Calculated properties

CuAuLa2Se4 (Pma2), -1.2% equibiaxial strain in (001) by PBEsol (remark: doubtful: the differences between the cells may be largely numerical noise or rounding) => electron effective mass m* 0.43 m₀
Ti2BiKO6 (Fm-3m) by GLLB-SC => electron effective mass m* 0.38 m₀